First-principles data

(100)-oriented B1 Ba1 F5 surface (Pmn21, orthorhombic), 12.4 Å thick film by HSE06 -> specific surface energy 0.3 J/m^2
Nb6Mo5Ge (Immm), (001) surface, 6.8 Å film by PET-OMat-S (machine-learned potential) -> specific surface energy 2.7 J/m^2
Ge2 Zn2 Zr1 (Cmcm, orthorhombic) by PBEsol -> density of electronic states g(E) within roughly 0.2 eV on either side of the Fermi level 0.296 states/eV per atom, G_VRH 54.35 GPa, polycrystalline Young's modulus (Hill) 140.4 GPa, Poisson's ratio (Hill) 0.292, vL (polycrystal) 4.949 km s⁻¹, isotropic aggregate VS 2.683 km s⁻¹
(100)-oriented F1 Hf1 S2 Tl1 surface (P21/m, monoclinic), 15.0 Å thick film by HISS+SOC -> electron affinity χ 4.3 eV
Ge6 Se8 Sn1 (R-3, rhombohedral), 2D form, 2 layers thick by HISS -> calculated Eg 1.2 eV
La8GeSe7 (I4/mmm), S substituting for Se (site 2 of 2), 1 in 14 by LDA (remark: doubtful: it includes the strain energy of another functional's geometry) -> substitutional energy -0.5 eV
tetragonal BaTiO3 (P4mm, tetragonal) by PBEsol -> calculated widest band gap in the vicinity of the Fermi level 1.819 eV, calculated electronic gap between occupied and empty levels 1.819 eV [observed: band gap = 3.3 eV (perovskite, approximate)]
Au2 Nb1 (P6/mmm, hexagonal), Ni(Nb) defect, on 1 of 9 sublattice sites by r2SCAN -> cell length a 4.658 angstrom, cell length c 2.730 angstrom, average distance from the dopant site to its 14 nearest neighbors 2.967 angstrom, relative variation of the volume per atom -0.620 %
(010)-oriented Cu2 Sn1 Te3 surface (Imm2, orthorhombic), 6.4 Å thick film by r2SCAN+SOC -> electron affinity χ 4.7 eV
(111)-oriented Ra2 Sn1 surface (Fm-3m, cubic), 19.6 Å thick film by r2SCAN -> calculated Eg 0.2 eV
O1 Y1 (R-3m, rhombohedral), neutral V(Y) defect (6-fold site), 28-atom simulation cell, Y-rich chemical potentials by PET-OMat-S (machine-learned potential) -> defect formation enthalpy ΔHf 5.0 eV
(11-20)-oriented Mg1 S1 Se2 Zn2 surface (P3m1, trigonal), 8.0 Å thick film by HSEsol -> calculated minimum direct band gap 3.223 eV